Calculated properties

Calculations on a-Fe-Co-B-Ta (18 at.% Co, 10 at.% B and 8 at.% Ta, balance Fe) with r2SCAN (remark: a learned potential made the glass) yield a density of 8.861 g/cm³, a mean coordination of 12.5, a mean bond length of 2.552 Å and a formation energy of 0.0682 eV/atom.

Calculations on melt-quenched amorphous Se-As (48 at.% As, balance Se) with a learned potential yield a density of 4.258 g/cm³, a number density of 33.29 atoms/nm³ and a mean coordination of 2.49.